First-principles data

## MgMoO4 [#63], V_Mg^0, 36 atoms per supercell, pure elements as reference
r2SCAN+rVV10 results
remark: doubtful: it includes the strain energy of another functional's geometry
defect formation enthalpy ΔH_f: 10.51 eV

## La2Pd5Si2 [#123], Pd_La^0 (12-fold site), 36 atoms per supercell, pure elements as reference
r2SCAN+SOC results
remark: doubtful: it includes the strain energy of another functional's geometry
defect formation enthalpy ΔH_f: 2.61 eV

## MgPtCu4 [#216], V_Pt^0, 24 atoms per supercell, pure elements as reference
hybrid DFT (HSE06) results
remark: doubtful: it includes the strain energy of another functional's geometry
defect formation enthalpy ΔH_f: 2.43 eV

## Sn3Si3CGe5 [#8], V_Sn^0 (next to 1 C), 36 atoms per supercell, pure elements as reference
r2SCAN-L results
remark: doubtful: it includes the strain energy of another functional's geometry
defect formation enthalpy ΔH_f: 2.18 eV